First-principles data

compound, space group, system, method, remark, substitutional energy [eV]
Zr3Zn4Se, I4/mcm, "S substituting for Se, 1 in 4", PBEsol, -, -0.79
PdIn, P6/mmm, "Mg_{In} defect (site 2 of 2), 1 out of 18", HSE06, doubtful: it includes the strain energy of another functional's geometry, -0.06
Zn2SiO4-V, Imma, "Bi substituting for Si, 1 in 4", r²SCAN, -, 6.93
NbAsTe, C2/m, "W_{Nb} defect, 1 out of 10", PBEsol, -, 1.90
Hg₂SiS₄, I-4, "Bi_{Hg} defect (site 2 of 2), 1 out of 10", r²SCAN, -, 1.48
Zr₆PdBi₂, P31m, "Sn_{Bi} defect, 1 out of 6", HSE06, doubtful: it includes the strain energy of another functional's geometry, -0.27
HfSe₃, P2₁/m, "Au_{Se} defect (site 1 of 3), 1 out of 24", r²SCAN, doubtful: it includes the strain energy of another functional's geometry, 1.08
Ga₈P₂As₅Sb, Pm, "Al_{Ga} defect (site 5 of 8), 1 out of 16", PBEsol, -, -0.23